First-principles data

Within r2SCAN with hybrid band edges, amorphous Nd0.6Sc0.4O1.5 on GaN (remark: a learned potential made the glass; 4f levels left out) is found to have a valence-band offset ΔE_v (barrier for holes from the semiconductor into the insulator) of 0.577 eV. a RbH (100)/K₂Te (111) stack was studied in r2SCAN+rVV10 with HSE06 band edges, where its VBM of the film relative to the substrate equals -0.38 eV and its CBM of the film relative to the substrate equals 0.74 eV. a SiS₂ (010)/AlInP₂ (001) [zincblende (100)] stack was studied in r2SCAN+rVV10 with HSE06 band edges, where its VBM of the film relative to the substrate equals -2.38 eV and its CBM of the film relative to the substrate equals -0.69 eV. a film of La₂Si₂O₇ (011) on LaTaO₄ (100) was studied in r2SCAN+rVV10, where its work of separation equals 1.69 J/m^2, its shortest nearest-neighbour distance across the interface equals 2.31 Å and its interface dipole (ID) equals -2.11 eV. the interface between LaRh₂ and H-terminated diamond (110) was studied in r2SCAN with HSE06 band edges (remark: this method failed its lab check), where its n-type Schottky barrier height equals 3.83 eV and its p-type Schottky barrier height equals 1.46 eV. Within r2SCAN with hybrid band edges, the interface between a-Ta₀.₈Mg₀.₂O₁.₆N₀.₄ and GaN (remark: a learned potential made the glass; this method failed a lab check: barrier for electrons) is found to have a conduction-band offset ΔE_c (insulator minus the semiconductor) of 0.873 eV. a film of Sr₂Nb₅O₉ (001) on MgF₂ (100) was studied in r2SCAN+rVV10 (remark: this method failed a lab check: work of separation), where its work of separation equals 0.64 J/m^2. Within r2SCAN+rVV10, Pm-3m TmMg(110) on Fm-3m Cs2ZrCl6(110) (remark: this method failed a lab check: work of separation) is found to have a work of separation of 0.53 J/m^2. 1L-MoSe₂ on a Cu (111) electrode was studied in r2SCAN+rVV10 with HSE06 band edges (remark: this method failed a lab check: a barrier's change between two contacts, against spectra), where its n-type Schottky barrier height equals 0.588 eV and its p-type Schottky barrier height equals 1.217 eV. Pm-3m FeNi3(111) on P41212 TeO2(101) was studied in r2SCAN+rVV10, where its shortest nearest-neighbour distance across the interface equals 1.84 Å and its interface dipole (ID) equals -0.04 eV. an orthorhombic SrZrO₃ (101)/SrTiO₃ (100) stack, fit 2 was studied in HSE (remark: this method missed its lab check), where its VBM of the film relative to the substrate equals -0.41 eV and its CBM of the film relative to the substrate equals 1.57 eV. In experiments on the interface of SrZrO3 with SrTiO3, the valence band offset is 0.5 eV (SrTiO3's edge is the higher). Within r2SCAN+rVV10, a film of CuPd (110) on PtSi (210) (remark: this method failed its lab check) is found to have a work of separation of 3.08 J/m^2, a metal–substrate work of adhesion W_a (not exceeding 2σ_metal) of 3.08 J/m^2 and a contact angle of 55 degrees. Within r2SCAN+rVV10, a film of YMg (111) on B₆O (0001) (remark: this method failed a lab check: work of separation) is found to have a work of separation of 3.97 J/m^2. the interface between RhGa and F-terminated diamond (001) was studied in r2SCAN with HSE06 band edges (remark: this method failed its lab check), where its n-type Schottky barrier height equals 1.89 eV and its p-type Schottky barrier height equals 3.41 eV. Within r2SCAN+rVV10, a film of YGe (010) on AgCu₂PS₄ (010) is found to have a shortest nearest-neighbour distance across the interface of 2.38 Å and an interface dipole (ID) of -2.64 eV. a Mo₀.₂₅W₀.₇₅S₂/SnS van der Waals heterostructure was studied in r2SCAN+rVV10 with HSE06 band edges (remark: this method failed a lab check: barrier for holes), where its VBM of the bottom layer relative to the top layer equals 0.777 eV. monolayer arsenene on ZrTe2 was studied in r2SCAN+rVV10, where its unrelaxed interfacial cleavage energy equals 0.235 J/m^2, its interfacial separation d_int equals 3.545 Å, its work function Φ of the contact equals 5.039 eV and its vacuum level shift on adding the 2D layer equals -0.102 eV. a rhombohedral BaTiO₃ (11-20)/SrS (100) stack was studied in r2SCAN+rVV10 with HSE06 band edges, where its VBM of the film relative to the substrate equals -1.49 eV and its CBM of the film relative to the substrate equals -1.24 eV. a film of Os (0001) on Ta-terminated tungsten carbide-type TaN (0001) was studied in r2SCAN+rVV10, where its work of separation equals 6.60 J/m^2, its metal–substrate work of adhesion W_a (not exceeding 2σ_metal) equals 6.60 J/m^2, its contact angle equals 36 degrees and its equilibrium interface separation d_eq equals 2.30 Å. Within r2SCAN with HSE06 band edges, the interface between La₅Si₃ and Si (001), with segregated Sb (remark: this method failed its lab check) is found to have an n-type Schottky barrier height of 0.26 eV and a p-type Schottky barrier height of 0.86 eV. Within r2SCAN+rVV10, a film of AgInS₂ (101) on hexagonal Si₃N₄ (11-20) is found to have a work of separation of 1.70 J/m^2, a shortest nearest-neighbour distance across the interface of 1.80 Å and an interface dipole (ID) of -1.47 eV. Within dielectric-dependent PBE0, the interface between a-Hf₀.₉Nb₀.₁O₂.₀₅ and 4H-SiC (remark: a learned potential made the glass) is found to have a computed band gap of the dielectric of 5.882 eV. Within r2SCAN with hybrid band edges, the interface between a-Y₀.₅Zr₀.₅O₁.₅N₀.₁₇ and GaN (remark: a learned potential made the glass; this method failed a lab check: barrier for electrons) is found to have a conduction-band offset ΔE_c (insulator minus the semiconductor) of 1.113 eV. a film of LuMg (100) on InI (010) was studied in r2SCAN+rVV10 (remark: this method failed a lab check: work of separation), where its work of separation equals 1.53 J/m^2. Within r2SCAN+rVV10, a film of Ag (001) on Ti-terminated Ti₂AlN (0001) is found to have a work of separation of 3.17 J/m^2, a metal–substrate work of adhesion W_a (not exceeding 2σ_metal) of 2.59 J/m^2, a contact angle of 0 degrees and an equilibrium interface separation d_eq of 2.30 Å. Within r2SCAN+rVV10 with HSE06 band edges, an InGaAs₂ (100) [zincblende (110)]/SrP (10-10) stack is found to have a VBM of the film relative to the substrate of -0.14 eV and a CBM of the film relative to the substrate of -0.72 eV. crystalline PtTa/a-Al₂O₃, with 2 interfacial O atoms per nm² was studied in r2SCAN with HSE06 band edges (remark: a learned potential made the glass; doubtful), where its p-type Schottky barrier height equals 4.097 eV. the interface between CaSn₃ and ZnO (000-1) was studied in r²SCAN, where its γ_int equals -1.20 J/m^2. I4/mmm MoSi2(101) on P63/mmc LaSeF(10-10) was studied in r2SCAN+rVV10 with HSE06 band edges (remark: this method failed a lab check: a barrier's change between two metals on one substrate), where its n-type Schottky barrier height equals 0.54 eV and its p-type Schottky barrier height equals 1.91 eV. crystalline Hf₃TiN₄/a-ZrO₂ was studied in r²SCAN (remark: a learned potential made the glass; this method failed its lab check), where its EWF equals 3.491 eV. a film of GaSb (110) on Si₃Ge (112) [diamond structure (110)] was studied in r2SCAN+rVV10, where its work of separation equals 1.55 J/m^2, its shortest nearest-neighbour distance across the interface equals 2.37 Å and its interface dipole (ID) equals -0.47 eV. Within r2SCAN+rVV10, Fm-3m CaF2(110) on Pnma SrRuO3(100) (remark: this method missed its lab check) is found to have a normal component of the film's electronic dielectric tensor of 2.21.